First-principles data

compound & symmetry & system & method & 3D Na vacancy migration barrier [eV] \\
\hline
Na3SbS4 & Cmc21 & ion: Na, by: vacancy, directions: 3 & r²SCAN (on a learned potential's structures, which DFT didn't relax again where its forces were small, with any size correction from that potential's own relaxations) & 0.04 \\
ZnNa6S4 & P6_3mc, no. 186 & - & r²SCAN (on a learned potential's structures, which DFT didn't relax again where its forces were small, with any size correction from that potential's own relaxations) & 0.24 \\
antifluorite disodium oxide & - & ion: Na, by: vacancy, directions: 3 & PBEsol (on a learned potential's structures, which DFT didn't relax again where its forces were small, with any size correction from that potential's own relaxations) & 0.19 \\